Relaxed structures from a DFT study of N on P's site at the B core of the 30° Shockley partial in BP (F-43m)

They can include metastable forms and reference structures, such as a clean host or a free molecule. Learned potentials proposed many of the starting structures, and made any amorphous part.

The defect in the dipole's cell (B288NP287), relaxed in r2SCAN:
576
Lattice="17.1489 -15.7539 0.7958 16.2748 15.7539 -0.6512 0 0 12.8304" pbc="T T T"
P 10.005 7.541 -0.247
B 11.877 8.194 -0.157
B 22.999 8.186 -0.2
P 13.773 4.91 -0.102
P 19.341 4.909 -0.084
B 15.628 5.561 -0.082
B 21.178 5.569 -0.129
P 15.61 7.526 -0.094
P 21.16 7.523 -0.137
B 17.464 8.176 -0.091
P 17.468 10.139 -0.069
P 11.892 10.173 -0.138
B 13.769 10.81 -0.077
B 19.319 10.789 -0.087
P 17.549 2.289 -0.014
B 13.821 2.945 -0.048
B 19.384 2.949 -0.041
P 13.813 12.777 -0.014
P 19.342 12.752 -0.036
B 15.688 13.432 0.011
P 10.336 -0.367 0.145
P 15.794 -0.332 0.086
B 12.129 0.315 0.074
B 17.623 0.325 0.067
B 10.369 -2.344 0.241
B 21.473 -2.275 0.214
P 23.422 -5.543 0.361
B 8.58 -5.027 0.376
B 25.291 -4.859 0.449
P 8.581 -3.116 0.373
P 25.3 -2.852 0.409
P 6.722 -5.632 0.467
B 4.906 -2.35 0.572
B 27.215 -2.254 0.735
P 4.956 -0.354 0.704
B 3.174 0.332 0.787
P 32.963 -0.335 0.925
B 31.146 0.335 0.968
P 3.359 2.31 0.956
B 5.261 2.952 1.031
P 27.371 -0.292 1.095
P 5.303 4.923 1.101
B 27.601 3.019 1.221
P 27.618 4.962 1.249
P 25.783 2.372 1.326
B 7.186 5.553 1.255
B 9.07 8.215 1.323
P 9.144 2.241 1.43
P 10.963 4.903 1.424
B 23.949 5.578 1.351
P 23.934 7.53 1.366
B 11.004 2.931 1.49
B 22.178 2.968 1.482
P 16.564 4.906 1.532
P 22.116 4.921 1.457
B 12.826 5.564 1.482
B 18.411 5.56 1.52
P 12.814 7.536 1.465
P 18.39 7.519 1.509
B 14.679 8.183 1.505
B 20.236 8.171 1.479
P 20.234 10.126 1.497
P 14.689 10.151 1.529
B 16.552 10.8 1.545
P 7.674 -0.542 1.598
B 20.409 0.334 1.643
P 14.767 2.288 1.581
P 20.34 2.297 1.552
B 16.612 2.944 1.578
P 16.59 12.766 1.603
B 18.447 13.423 1.595
P 14.938 -13.434 1.738
B 16.805 -12.771 1.736
P 13.028 -0.342 1.712
P 18.579 -0.327 1.674
P 24.077 -0.275 1.667
B 9.384 0.292 1.715
B 14.859 0.324 1.681
P 16.86 -10.808 1.801
B 18.723 -10.155 1.821
B 13.182 -10.142 1.849
P 18.743 -8.187 1.846
B 15.034 -7.531 1.841
P 15.021 -5.57 1.831
B 16.866 -4.913 1.821
P 11.29 -2.98 1.847
P 16.826 -2.95 1.776
B 13.114 -2.306 1.788
B 18.669 -2.292 1.773
P 13.19 -8.187 1.868
B 20.606 -7.534 1.887
P 20.602 -5.563 1.871
B 11.321 -4.94 1.884
B 22.463 -4.899 1.93
P 22.433 -2.926 1.864
B 24.285 -2.231 1.923
P 24.353 -8.208 2.03
B 9.501 -7.566 1.963
P 9.492 -5.624 1.972
B 7.65 -2.438 1.964
B 25.77 0.53 1.972
P 26.234 -5.546 2.097
B 5.802 -4.985 2.094
P 5.812 -3.04 2.127
B 28.118 -4.92 2.254
P 28.157 -2.949 2.324
B 6.027 0.294 2.278
B 30.057 -2.313 2.396
P 2.264 -0.343 2.373
B 0.446 0.331 2.418
P 30.244 -0.334 2.56
B 28.467 0.336 2.638
P 6.211 2.26 2.627
P 28.51 2.331 2.77
B 8.13 2.869 2.941
B 24.845 3.103 2.932
P 8.132 4.872 2.904
B 26.702 5.613 2.874
P 24.847 5.003 2.957
B 10.005 5.551 2.993
P 10.005 7.542 2.962
B 23.009 8.168 3.004
P 11.963 2.277 3.142
P 23.067 2.332 3.101
P 13.771 4.909 3.107
P 19.348 4.907 3.121
B 15.627 5.561 3.127
B 21.188 5.565 3.077
P 15.61 7.526 3.114
P 21.165 7.519 3.069
B 11.877 8.192 3.055
B 17.466 8.176 3.117
P 17.472 10.141 3.138
P 11.892 10.17 3.077
B 13.767 10.809 3.136
B 19.326 10.791 3.12
B 23.096 0.355 3.218
P 17.562 2.289 3.19
B 13.817 2.943 3.162
B 19.402 2.947 3.162
P 13.809 12.777 3.202
P 19.358 12.756 3.169
B 15.681 13.431 3.225
P 17.714 -13.438 3.333
P 15.812 -0.331 3.29
P 21.309 -0.315 3.282
B 12.07 0.315 3.304
B 17.645 0.326 3.271
B 14.067 -12.762 3.38
B 19.591 -12.776 3.36
P 14.098 -10.802 3.433
P 19.646 -10.81 3.426
B 15.947 -10.148 3.417
P 15.96 -8.185 3.44
B 17.813 -7.531 3.446
P 17.802 -5.567 3.434
B 14.092 -4.919 3.435
P 14.053 -2.958 3.393
P 19.615 -2.947 3.402
B 15.887 -2.295 3.368
B 21.461 -2.278 3.424
P 10.234 -0.374 3.374
B 21.521 -10.165 3.488
P 10.429 -8.203 3.543
P 21.544 -8.189 3.508
B 12.267 -7.537 3.484
P 12.255 -5.583 3.476
B 19.655 -4.912 3.456
B 10.354 -2.331 3.453
B 23.416 -7.536 3.6
P 23.421 -5.547 3.568
B 8.556 -4.965 3.589
P 8.542 -3.003 3.588
P 25.307 -2.871 3.61
P 6.723 -5.633 3.672
B 25.295 -4.868 3.655
B 4.939 -2.354 3.778
B 27.235 -2.264 3.92
P 5.076 -0.374 3.886
B 25.804 0.532 3.861
B 3.245 0.321 3.966
P 27.477 -0.296 4.19
P 32.94 -0.336 4.157
B 31.12 0.335 4.205
P 3.368 2.303 4.155
B 5.266 2.943 4.228
P 5.307 4.919 4.303
B 27.616 3.03 4.397
P 25.798 2.389 4.456
P 27.625 4.967 4.451
B 7.188 5.551 4.461
B 9.068 8.216 4.533
P 9.118 2.232 4.646
P 10.957 4.898 4.633
B 23.941 5.6 4.599
P 23.93 7.54 4.599
B 10.991 2.922 4.699
B 22.15 2.966 4.719
P 16.568 4.906 4.738
P 22.112 4.923 4.679
B 12.824 5.56 4.691
B 18.415 5.557 4.727
P 12.813 7.533 4.674
P 18.391 7.517 4.716
B 14.679 8.181 4.713
B 20.237 8.166 4.687
P 14.691 10.148 4.736
P 20.232 10.12 4.707
P 24.188 -0.266 4.765
P 14.774 2.289 4.786
P 20.327 2.296 4.78
B 16.621 2.944 4.785
B 16.554 10.799 4.752
P 16.594 12.765 4.808
B 18.453 13.423 4.798
P 13.046 -0.341 4.901
P 18.573 -0.328 4.9
B 14.871 0.325 4.876
B 20.399 0.333 4.876
P 14.958 -13.434 4.964
B 16.815 -12.771 4.957
P 16.862 -10.806 5.013
B 18.724 -10.152 5.031
B 15.036 -7.529 5.049
P 15.022 -5.569 5.04
B 16.866 -4.912 5.03
P 11.295 -2.981 5.047
P 16.825 -2.95 4.986
B 13.118 -2.305 4.989
B 18.667 -2.292 4.985
B 9.276 0.28 4.984
B 13.188 -10.137 5.054
P 13.192 -8.184 5.076
P 18.744 -8.184 5.055
B 20.608 -7.531 5.096
P 20.605 -5.559 5.079
B 11.324 -4.94 5.086
B 22.469 -4.894 5.136
P 22.444 -2.917 5.068
B 24.309 -2.222 5.114
P 24.353 -8.209 5.237
B 9.502 -7.568 5.161
P 9.495 -5.626 5.16
P 26.23 -5.544 5.309
B 5.799 -4.997 5.307
B 7.625 -2.432 5.261
P 5.801 -3.052 5.353
B 28.11 -4.911 5.467
P 28.142 -2.933 5.54
B 30.039 -2.306 5.611
P 2.292 -0.344 5.56
B 0.474 0.332 5.609
B 5.912 0.312 5.551
P 7.613 -0.539 5.663
P 30.152 -0.322 5.797
P 6.186 2.272 5.849
B 28.308 0.365 5.879
P 28.466 2.341 5.981
P 8.127 4.876 6.114
B 26.707 5.606 6.084
B 8.12 2.878 6.152
B 24.907 2.97 6.181
P 24.879 4.93 6.172
B 10.004 5.551 6.201
P 10.005 7.542 6.17
B 23.005 8.17 6.223
P 11.973 2.278 6.344
P 23.096 2.316 6.316
P 13.773 4.91 6.313
P 19.346 4.907 6.334
B 15.629 5.561 6.333
B 21.185 5.565 6.291
P 15.611 7.525 6.321
P 21.163 7.518 6.281
B 11.877 8.194 6.262
B 17.465 8.175 6.325
P 17.469 10.138 6.346
P 11.892 10.173 6.283
B 13.768 10.81 6.34
B 19.32 10.788 6.328
B 23.245 0.363 6.41
P 17.559 2.289 6.405
B 13.822 2.945 6.367
B 19.4 2.947 6.382
P 13.812 12.777 6.405
P 19.343 12.751 6.38
B 15.686 13.432 6.428
P 17.725 -13.438 6.544
P 15.797 -0.332 6.502
P 21.391 -0.315 6.475
B 12.129 0.314 6.489
B 17.629 0.325 6.484
B 14.047 -12.767 6.591
B 19.599 -12.778 6.567
P 14.092 -10.804 6.643
P 19.649 -10.811 6.633
B 15.944 -10.15 6.627
P 15.959 -8.185 6.649
P 17.805 -5.565 6.642
B 14.088 -4.918 6.644
P 14.048 -2.957 6.602
P 19.622 -2.942 6.609
B 15.883 -2.295 6.577
B 21.475 -2.277 6.63
P 10.336 -0.367 6.56
B 21.524 -10.168 6.694
P 21.545 -8.19 6.715
B 12.265 -7.538 6.692
B 17.813 -7.53 6.654
P 12.25 -5.583 6.685
B 19.659 -4.909 6.663
B 10.369 -2.345 6.656
P 10.424 -8.2 6.752
B 23.416 -7.536 6.808
P 23.42 -5.545 6.777
B 8.581 -5.03 6.791
P 8.582 -3.118 6.788
P 25.293 -2.854 6.824
P 6.726 -5.642 6.885
B 25.289 -4.859 6.866
B 4.907 -2.352 6.987
B 27.205 -2.241 7.147
P 4.957 -0.355 7.119
B 3.174 0.331 7.202
P 32.96 -0.335 7.342
B 31.142 0.337 7.387
P 3.359 2.31 7.372
B 5.261 2.952 7.447
P 27.358 -0.27 7.52
P 5.303 4.924 7.516
B 27.603 3.027 7.63
P 27.62 4.967 7.669
B 7.187 5.554 7.671
B 9.069 8.217 7.74
P 9.144 2.241 7.845
P 10.963 4.903 7.839
B 23.955 5.567 7.807
P 23.937 7.524 7.806
P 25.781 2.416 7.85
B 11.004 2.93 7.904
B 22.188 2.965 7.938
P 16.565 4.906 7.947
P 22.12 4.917 7.886
B 12.826 5.563 7.897
B 18.412 5.559 7.936
P 12.814 7.535 7.881
P 18.391 7.519 7.924
B 14.679 8.183 7.921
B 20.237 8.17 7.895
P 20.234 10.125 7.912
P 14.689 10.151 7.944
P 7.674 -0.543 8.012
P 14.768 2.288 7.996
P 20.348 2.295 7.993
B 16.613 2.943 7.993
B 16.552 10.801 7.96
P 16.59 12.767 8.019
B 18.447 13.424 8.01
P 13.028 -0.342 8.127
P 18.584 -0.327 8.091
P 24.094 -0.259 8.108
B 9.384 0.292 8.13
B 14.859 0.324 8.096
B 20.419 0.333 8.064
P 14.943 -13.434 8.175
B 16.808 -12.771 8.166
P 16.861 -10.808 8.221
B 18.724 -10.154 8.238
P 15.022 -5.569 8.247
B 16.867 -4.912 8.237
P 16.827 -2.949 8.192
B 13.114 -2.306 8.203
B 18.671 -2.291 8.19
B 13.184 -10.139 8.266
P 13.191 -8.185 8.285
P 18.743 -8.186 8.262
B 15.035 -7.529 8.257
B 20.607 -7.533 8.304
P 20.603 -5.56 8.288
B 11.321 -4.94 8.3
B 22.465 -4.895 8.347
P 11.29 -2.981 8.262
P 22.436 -2.92 8.282
B 24.29 -2.221 8.342
P 24.353 -8.206 8.446
B 9.501 -7.567 8.382
P 9.492 -5.624 8.388
B 7.65 -2.439 8.378
B 25.769 0.587 8.446
P 26.232 -5.542 8.514
B 5.803 -4.987 8.509
P 5.813 -3.041 8.541
B 28.113 -4.907 8.673
P 28.145 -2.927 8.742
B 6.027 0.294 8.693
B 30.051 -2.307 8.813
P 2.264 -0.342 8.789
B 0.446 0.332 8.834
P 30.236 -0.329 8.979
P 6.212 2.26 9.042
B 28.458 0.344 9.058
P 28.453 2.328 9.205
P 8.132 4.872 9.319
B 26.699 5.623 9.296
B 8.131 2.869 9.356
P 24.867 4.974 9.426
B 10.006 5.551 9.408
P 10.005 7.543 9.377
B 23.006 8.176 9.425
P 13.77 4.908 9.521
P 19.346 4.907 9.539
B 15.626 5.561 9.541
B 21.186 5.566 9.496
P 15.61 7.526 9.528
P 21.163 7.521 9.486
B 11.877 8.195 9.469
B 17.465 8.177 9.532
P 11.89 10.174 9.49
B 19.325 10.792 9.534
P 11.963 2.277 9.556
P 17.557 2.289 9.607
P 23.111 2.327 9.564
B 13.816 2.942 9.576
B 19.394 2.946 9.583
B 24.974 3.034 9.585
P 17.472 10.141 9.553
B 13.766 10.811 9.55
P 13.807 12.779 9.616
P 19.358 12.757 9.584
B 15.68 13.432 9.639
P 15.811 -0.331 9.705
P 21.313 -0.314 9.705
B 12.069 0.314 9.718
B 17.644 0.326 9.685
B 23.101 0.357 9.655
P 17.718 -13.437 9.754
B 14.034 -12.762 9.815
B 19.594 -12.775 9.779
P 19.647 -10.809 9.843
B 15.942 -10.151 9.835
P 14.052 -2.958 9.808
P 19.617 -2.946 9.819
B 15.886 -2.296 9.783
B 21.464 -2.274 9.842
P 10.234 -0.373 9.789
P 14.09 -10.806 9.852
B 21.523 -10.164 9.904
P 15.957 -8.188 9.857
P 21.545 -8.187 9.924
B 12.265 -7.537 9.9
B 17.811 -7.532 9.862
P 12.255 -5.584 9.893
P 17.802 -5.567 9.85
B 14.091 -4.919 9.851
B 19.656 -4.911 9.872
B 10.353 -2.33 9.868
P 10.428 -8.199 9.96
B 23.417 -7.533 10.016
P 23.423 -5.542 9.984
B 8.556 -4.963 10.005
P 8.542 -3.002 10.003
P 25.304 -2.858 10.025
P 6.721 -5.628 10.09
B 25.295 -4.86 10.072
B 4.939 -2.353 10.192
B 27.207 -2.221 10.337
P 5.077 -0.373 10.3
B 3.246 0.322 10.38
B 25.815 0.783 10.362
P 32.939 -0.334 10.571
P 27.449 -0.23 10.624
B 31.119 0.337 10.62
P 3.372 2.304 10.571
B 5.268 2.944 10.643
P 5.308 4.92 10.718
N 25.807 2.425 10.84
B 27.357 2.951 10.823
P 27.577 4.93 10.868
B 7.189 5.552 10.876
B 9.069 8.217 10.947
P 10.958 4.898 11.048
B 23.94 5.614 11.019
P 23.927 7.549 11.018
P 9.119 2.232 11.061
B 10.991 2.922 11.114
B 22.141 2.965 11.133
P 22.111 4.925 11.095
B 12.823 5.56 11.105
B 18.41 5.559 11.141
P 12.813 7.533 11.087
P 18.389 7.519 11.131
B 14.679 8.181 11.127
B 20.234 8.169 11.102
P 14.691 10.149 11.15
P 20.231 10.123 11.121
P 24.208 -0.2 11.2
P 14.77 2.288 11.2
P 20.319 2.296 11.196
B 16.613 2.944 11.199
P 16.565 4.907 11.153
B 16.554 10.8 11.166
P 16.594 12.766 11.222
B 18.453 13.423 11.212
P 13.045 -0.341 11.316
P 18.567 -0.33 11.314
B 14.869 0.325 11.29
B 20.39 0.332 11.291
P 14.945 -13.432 11.381
B 16.809 -12.77 11.373
P 16.86 -10.806 11.428
B 18.724 -10.151 11.446
B 16.862 -4.917 11.445
P 16.822 -2.953 11.401
B 13.118 -2.305 11.405
B 18.664 -2.294 11.4
B 9.276 0.28 11.399
B 13.162 -10.171 11.469
P 13.176 -8.203 11.491
P 18.745 -8.182 11.47
B 15.026 -7.541 11.464
B 20.611 -7.527 11.512
P 15.016 -5.576 11.455
P 20.609 -5.552 11.495
B 11.323 -4.939 11.501
P 11.294 -2.98 11.462
P 22.456 -2.897 11.485
B 24.332 -2.184 11.531
B 9.5 -7.563 11.577
P 9.494 -5.623 11.576
B 22.477 -4.881 11.552
P 24.354 -8.208 11.652
P 26.23 -5.542 11.722
B 5.796 -4.99 11.721
B 7.624 -2.431 11.676
P 5.799 -3.047 11.767
B 28.108 -4.903 11.875
P 28.137 -2.919 11.948
B 30.037 -2.302 12.024
P 2.293 -0.343 11.974
B 0.475 0.332 12.023
B 5.912 0.313 11.966
P 7.614 -0.538 12.079
P 30.155 -0.32 12.211
B 28.312 0.361 12.301
P 6.187 2.272 12.264
P 28.398 2.332 12.378
B 25.011 2.898 12.374
P 8.128 4.876 12.529
P 24.897 4.899 12.547
B 26.704 5.61 12.496
B 8.12 2.878 12.568
B 10.004 5.551 12.616
P 23.133 2.311 12.682
B 23.219 0.362 12.819
P 11.972 2.279 12.759
P 21.375 -0.314 12.888
P 17.727 -13.437 12.954
B 14.005 -12.768 12.985
B 19.601 -12.778 12.98
P 19.65 -10.811 13.046
B 15.937 -10.154 13.039
P 14.047 -2.958 13.016
P 19.621 -2.943 13.023
B 15.881 -2.296 12.992
P 14.081 -10.81 13.054
B 21.525 -10.167 13.108
P 15.955 -8.189 13.063
P 21.546 -8.189 13.13
B 12.262 -7.54 13.107
B 17.811 -7.532 13.068
P 12.249 -5.584 13.099
P 17.803 -5.567 13.057
B 14.086 -4.92 13.058
B 19.658 -4.909 13.078
P 10.422 -8.199 13.167
B 23.417 -7.535 13.222
